Ca3Tl4O9 (space group C2/m, monoclinic) was studied in r²SCAN+rVV10, where its bulk modulus equals 128 GPa. PbNiTi (space group P-4m2, tetragonal) was studied in DFT-PBEsol, where its bulk modulus equals 125 GPa. Al4Zn3BeSb4Te4 (space group R3m, rhombohedral) was studied in r²SCAN+rVV10, where its bulk modulus equals 54 GPa. Within DFT (r2SCAN), La2LuB3O9 (space group P2_1/c, monoclinic) is found to have a bulk modulus of 103 GPa. 1T-HfS2 (space group P-3m1) was studied in r²SCAN+rVV10, where its bulk modulus equals 39 GPa. In the lab, it shows a bulk modulus of 31.9 GPa. Fe12Tb2As7 (space group P-6, hexagonal) was studied in DFT (r2SCAN), where its bulk modulus equals 108 GPa. Cu2Ge2Te3 (space group R-3m, rhombohedral) was studied in DFT (r2SCAN), where its bulk modulus equals 58 GPa. Mo3HgS6 (space group P6_322, hexagonal) was studied in r²SCAN+rVV10, where its bulk modulus equals 32 GPa. Within r²SCAN+rVV10, ZrI3 (space group Pmmn, orthorhombic) is found to have a bulk modulus of 14 GPa. Within DFT (r2SCAN), Ca2MgC3O9 (space group P-3c1, trigonal) is found to have a bulk modulus of 93 GPa. Within r²SCAN+U, Lu2Mn2O7 (space group Fd-3m) is found to have a bulk modulus of 216 GPa. Si3As4O12 (space group I-43d) was studied in r²SCAN+rVV10, where its bulk modulus equals 33 GPa. Within r²SCAN+U, CoPbSiO4 (space group Cc, monoclinic) is found to have a bulk modulus of 65 GPa. Within r²SCAN+U, Fe2BeZnSi2O8 (space group R3, rhombohedral) is found to have a bulk modulus of 135 GPa. In4Pt2Y5 (space group Pbam, orthorhombic) was studied in DFT (r2SCAN), where its bulk modulus equals 76 GPa. LiNbO3-type TiZnO3 (space group R3c, rhombohedral) was studied in r²SCAN+U, where its bulk modulus equals 198 GPa.